Simulation summary

monoclinic ZrO2 (space group P21/c), Si on Zr's site next to Si on Zr's site, charge +1, C1 symmetry, local vibrational mode: the highest of 3, mainly a stretch of O-Si; RPBE at r2SCAN's lattice (remark: its lab check passed, but had no case like this); harmonic frequency calculated in the 72-atom host supercell with one k-point 894 cm^-1
the aqueous cleavage of the Si-N bond of Si(NH2)2(OH)-NH2 (a cluster model of silicon nitride) by H2F3⁻, 3 further explicit waters, etchant at 1 mol/L, associative path; ωB97M-V/SMD//B3LYP-D4 (remark: this method missed its lab check; the change with temperature is unreliable; ωB97M-V's Si-N barriers are far below those from measured etch rates); effective activation Gibbs energy at 80 °C (maximum rise above the lowest preceding minimum, reactants and off-path minima included) 24.8 kJ mol⁻¹; common logarithm of the transition-state theory (TST) rate per bond per second in 1 molar etchant at 80 °C 9.2